Simulation summary

We ran HSE12s on the (110) surface of VRh3Ga2 (space group P4/mmm) (8.0 Å film) and found that its theoretical electronic band gap is 0.00 eV.